DFT results

gas-phase ion-pair formation e⁻ + MoMeF2 → MoMeF⁺ + F⁻ + e⁻ by CCSD(T)//ωB97X-D3(BJ) (remark: not checked against measurements) => thermochemical threshold energy at 0 K 10.21 eV